r2SCAN predicts that the Ta-Co-Rh-Pd compound TaCoRhPd in Pmmm has an ωp of 3.26 eV, a root-mean-square Fermi velocity of 3.91 ×10⁵ m/s, a ρλ of 23.2 ×10⁻¹⁶ Ω m², an ωp,min of 2.53 eV, a plasma frequency along the direction where it is highest of 3.60 eV and a resistivity × MFP along the best axis of 17.4 ×10⁻¹⁶ Ω m².

r2SCAN predicts that ThReB4 (thorium rhenium boride) in Cmmm has an ωp of 3.06 eV, a root-mean-square Fermi velocity of 4.41 ×10⁵ m/s, a ρλ of 24.8 ×10⁻¹⁶ Ω m², an ωp,min of 2.52 eV, a plasma frequency along the direction where it is highest of 3.62 eV and a resistivity × MFP along the best axis of 17.9 ×10⁻¹⁶ Ω m².

r2SCAN gives Y2Ir3AuSi4 (yttrium iridium gold silicide) in P-4m2 an ωp of 4.24 eV, a root-mean-square Fermi velocity of 5.00 ×10⁵ m/s, a ρλ of 14.2 ×10⁻¹⁶ Ω m², an ωp,min of 2.17 eV, a plasma frequency along the direction where it is highest of 4.96 eV and a resistivity × MFP along the best axis of 10.4 ×10⁻¹⁶ Ω m².

r2SCAN gives Ca2Co2Si2C in C2/m an ωp of 2.56 eV, a root-mean-square Fermi velocity of 3.33 ×10⁵ m/s, a ρλ of 26.9 ×10⁻¹⁶ Ω m², an ωp,min of 1.65 eV, a plasma frequency along the direction where it is highest of 2.97 eV and a resistivity × MFP along the best axis of 19.5 ×10⁻¹⁶ Ω m².

r2SCAN gives Ni7GaSb2 (nickel gallium antimonide) in I4/mmm an ωp of 3.81 eV, a root-mean-square Fermi velocity of 3.79 ×10⁵ m/s, a ρλ of 14.3 ×10⁻¹⁶ Ω m², an ωp,min of 3.65 eV, a plasma frequency along the direction where it is highest of 4.11 eV and a resistivity × MFP along the best axis of 13.4 ×10⁻¹⁶ Ω m².

r2SCAN predicts that the Y-Cu-Al compound Y2Cu2Al in P4/mbm has an ωp of 4.06 eV, a root-mean-square Fermi velocity of 4.09 ×10⁵ m/s, a ρλ of 13.1 ×10⁻¹⁶ Ω m², an ωp,min of 3.59 eV, a plasma frequency along the direction where it is highest of 4.86 eV and a resistivity × MFP along the best axis of 9.32 ×10⁻¹⁶ Ω m².

r2SCAN predicts that the Au-Ga compound AuGa in Pnma has an ωp of 6.32 eV, a root-mean-square Fermi velocity of 10.6 ×10⁵ m/s, a ρλ of 13.8 ×10⁻¹⁶ Ω m², an ωp,min of 5.33 eV, a plasma frequency along the direction where it is highest of 7.32 eV and a resistivity × MFP along the best axis of 10.5 ×10⁻¹⁶ Ω m².

r2SCAN predicts that the Ti-Rh-Bi compound Ti6RhBi2 in P-62m has an ωp of 1.51 eV, a root-mean-square Fermi velocity of 2.03 ×10⁵ m/s, a ρλ of 48.2 ×10⁻¹⁶ Ω m², an ωp,min of 1.17 eV, a plasma frequency along the direction where it is highest of 2.02 eV and a resistivity × MFP along the best axis of 28.8 ×10⁻¹⁶ Ω m².

r2SCAN gives the Ca-Y-Ir compound CaYIr in C2/m an ωp of 2.97 eV, a root-mean-square Fermi velocity of 3.80 ×10⁵ m/s, a ρλ of 23.0 ×10⁻¹⁶ Ω m², an ωp,min of 2.62 eV, a plasma frequency along the direction where it is highest of 3.45 eV and a resistivity × MFP along the best axis of 18.4 ×10⁻¹⁶ Ω m².

r2SCAN predicts that the Pd-Pt compound Pd7Pt5 in Cm has an ωp of 5.41 eV, a root-mean-square Fermi velocity of 3.33 ×10⁵ m/s, a ρλ of 6.84 ×10⁻¹⁶ Ω m², an ωp,min of 5.09 eV, a plasma frequency along the direction where it is highest of 5.64 eV and a resistivity × MFP along the best axis of 6.29 ×10⁻¹⁶ Ω m².

r2SCAN+rVV10 gives SrSnBi2 in P4/mmm an ωp of 6.80 eV, a root-mean-square Fermi velocity of 10.1 ×10⁵ m/s, a ρλ of 11.5 ×10⁻¹⁶ Ω m², an ωp,min of 5.86 eV, a plasma frequency along the direction where it is highest of 7.22 eV and a resistivity × MFP along the best axis of 10.7 ×10⁻¹⁶ Ω m².

r2SCAN gives Tm2Mo3Si4 (thulium molybdenum silicide) in P2_1/c an ωp of 1.42 eV, a root-mean-square Fermi velocity of 2.18 ×10⁵ m/s, a ρλ of 59.0 ×10⁻¹⁶ Ω m², an ωp,min of 1.29 eV, a plasma frequency along the direction where it is highest of 1.54 eV and a resistivity × MFP along the best axis of 51.0 ×10⁻¹⁶ Ω m².